Crystal & Space group & Case & Method & Remark & Result \\
\hline
Ni2FeTaO6 & R3 & - & r²SCAN+U & - & rms displacement along one axis at 298 K (Ni) 0.066 Å; rms displacement along one axis at 298 K (Fe) 0.064 Å; rms displacement along one axis at 298 K (Ta) 0.056 Å; rms displacement along one axis at 298 K (O) 0.071 Å \\
L12 Pt3Zn & Pm-3m & - & r²SCAN & - & rms displacement along one axis at 298 K (Pt) 0.077 Å; rms displacement along one axis at 298 K (Zn) 0.090 Å \\
Rb2PtI6 & Fm-3m & - & r²SCAN+SOC & The undoped crystal's own electrons and holes change the coefficient by 10 μV/K or more up to 10¹⁹ per cm³ at 600 K and up to 10²⁰ at 900 K, and the second set's often at heavier doping and lower temperature too. Those values, of which some even have their sign reversed, hang on the gap, and on giving electrons and holes the same relaxation time. r2SCAN usually makes a gap too narrow. HSE06 gives these bands a gap of 0.91 eV & undoped conductivity over relaxation time (300 K) 0.0014 ×10¹⁸ per Ω m s; undoped conductivity over relaxation time (600 K) 0.19 ×10¹⁸ per Ω m s; undoped conductivity over relaxation time (900 K) 1.2 ×10¹⁸ per Ω m s \\
Cs2S & Pnma & holes & HSE06+SOC & - & Seebeck coefficient at 900 K (doping 1e+18 per cm³) 805 μV/K; Seebeck coefficient at 900 K (doping 1e+19 per cm³) 607 μV/K; Seebeck coefficient at 900 K (doping 1e+20 per cm³) 409 μV/K; Seebeck coefficient at 900 K (doping 1e+21 per cm³) 214 μV/K \\
MgCdS2 & I41/amd & at 300 K & r²SCAN & - & lattice thermal conductivity 3.6 W/(m K); isotopically pure lattice thermal conductivity 3.6 W/(m K); lattice thermal conductivity in 100 nm grains 2.0 W/(m K); lattice thermal diffusivity 1.8 mm²/s; isochoric heat capacity 2.02 MJ/(m³ K); heat capacity weighted anharmonic linewidth percent of frequency 5.4 \\
TaSbF10 & P-1 & - & r²SCAN+rVV10 & - & mean phonon frequency (Ta) 173 cm-1; mean phonon frequency (Sb) 247 cm-1; mean phonon frequency (F) 329 cm-1 \\
Gd2VO4(AsO4) & I-4m2 & temperature: 600 K & r²SCAN & - & median free path (heat carriers) 21 nm; median speed (heat carriers) 3.0 km/s; median lifetime (heat carriers) 6.1 ps \\
Na4PuO4(OH)3·2H2O & P-1 & O 1s, reference: IrO2, in space group 136 & r²SCAN & - & binding energy from the valence band top 529.15 eV; binding energy shift -0.85 eV; initial state part of the shift -3.30 eV; screening part of the shift 2.45 eV \\